compound; case; functional; remark; standard deviation across samples of the minimum formation energy over all sites, charge +1 [eV]; σ(E_f) across samples (lowest-energy site, q = -1, only the hydride for q = -1) [eV]
a-In-W-Zn-O (In:W:Zn = 3:1:2) containing an H_i defect; EF = E_CBM, μ = ½E(H2); DFT-r2SCAN; "a learned potential made the glass; not checked against measurements; single trapped electrons weren't searched, and may be lower in hybrids"; 0.19; 0.20
H interstitial in an amorphous Sn-Zn mixed oxide (Sn:Zn = 1:1 by moles of metal); EF = E_CBM, μ = ½E(H2); DFT-r2SCAN; "a learned potential made the glass; not checked against measurements"; 0.09; 0.15